Calculated properties

compound  symmetry  theory  result
Sc2CHF  P3m1  r²SCAN+rVV10  crystallographic density Dx 3.56 g/cm3; energy relative to competing phases 24 meV/atom; cohesive energy 5.60 eV per atom
CoPtGa2Te6  C2/m  r²SCAN+rVV10  crystallographic density Dx 7.24 g/cm3; energy relative to competing phases 18 meV/atom; cohesive energy 3.56 eV per atom; DOS(EF) 0.08 per eV per atom
PbBa3Po3Te  Pm-3m  r²SCAN+rVV10  crystallographic density Dx 6.64 g/cm3; energy relative to competing phases 36 meV/atom; cohesive energy 3.95 eV per atom
Ir5Mo4Ge  Amm2  DFT (r2SCAN)  crystallographic density Dx 15.90 g/cm3; energy relative to competing phases 83 meV/atom; cohesive energy 6.46 eV per atom; DOS(EF) 0.56 per eV per atom
Zn2Ti2O5  Cmc21  r²SCAN+U  crystallographic density Dx 5.03 g/cm3; energy relative to competing phases 48 meV/atom; DOS(EF) 0.02 per eV per atom
ilmenite-type AgSbO3  -  r²SCAN+rVV10  crystallographic density Dx 6.77 g/cm3; cohesive energy 4.08 eV per atom
SnCuV2  P4/nmm  DFT (r2SCAN)  crystallographic density Dx 7.54 g/cm3; energy relative to competing phases 120 meV/atom; cohesive energy 4.13 eV per atom; DOS(EF) 0.15 per eV per atom
Ti3GaO6  P1  r²SCAN+U  crystallographic density Dx 4.20 g/cm3; energy relative to competing phases 55 meV/atom